Calculated properties

Q: What does r²SCAN+rVV10 give for the reaction Al(CH3)3(g) + H* → Al(CH3)2* + CH4(g) (exchange with a surface group; the molecule's C atom bonds to the surface group's H atom, and the rest of the molecule stays on the surface) at a surface In atom on H-covered InN(0001) (H on three top atoms in four, 1.30 nm² cell) (remark: a carrier lies partly on the slab's underside)?
A: The Bader charge of reacting In (TS) is 1.04 e, the Bader charge of reacting H (TS) is -0.01 e, the Bader charge of reacting Al (TS) is 2.37 e and the Bader charge of reacting C (TS) is -0.59 e.

Q: What does r²SCAN+rVV10 give for the etch step *AsH + HF(g) → F (on 1 In) + *AsH-H (HF splitting its H-F bond; once the site has reacted with 1 HF) on bare InAs(110) slab (periodic slab with a lateral area of 1.57 nm²) (remark: the saddle covers only a later part of the step; charges from the smooth valence density)?
A: The QTAIM charge of the reacting In atom in the transition state is 1.23 e, the QTAIM charge of the reacting As atom in the transition state is -0.14 e, the QTAIM charge of the reacting F atom in the transition state is -0.72 e and the QTAIM charge of the reacting H atom in the transition state is 0.20 e.

Task: estimate the r²SCAN+rVV10 result for the reaction AsH3(g) + CH3* → AsH2* + CH4(g) (exchange with a surface group; the molecule's H atom bonds to the surface group's C atom, and the rest of the molecule stays on the surface) at a surface In atom on otherwise bare InP(111)A-(2 × 2) surface (next to an H-covered P atom, in-plane cell area 1.80 nm²).
Answer: Bader charge of reacting In (TS) 1.03 e, Bader charge of reacting C (TS) -0.40 e, Bader charge of reacting As (TS) 0.29 e and Bader charge of reacting H (TS) 0.14 e